When an O atom (bonded to 1 Ga and 3 Zn; to 1 Ga and 2 Zn without the defect; 3.09 Å from the defect) at an O vacancy holding two H (charge 0; as two H on metals; the missing O was bonded to 2 Ga and 1 Zn; nearest metals Ga at 1.9 Å, Zn at 2.1 Å, Ga at 2.5 Å, Ga at 3.1 Å and Zn at 3.4 Å) in non-crystalline InGaZnO4 is calculated with DFT (r2SCAN) (remark: not checked against measurements; a learned potential made the glass; with the core hole its sign may differ), the ΔEB(O 1s, initial state) with respect to the pristine-film O average is 0.37 eV and the defect-induced initial-state shift in the O 1s binding energy of the same atom is 0.00 eV.